{"formula": "Br₂Ge₂Te", "sg": "R3̄m, #166", "xc": "vdW-DF-cx", "net spin moment [μB/atom]": 0.0}
{"formula": "KICl2", "sg": "Pnnm", "xc": "a fit to the RPA's screening (on r2SCAN's bands)", "screening parameter [Å⁻¹]": 1.17}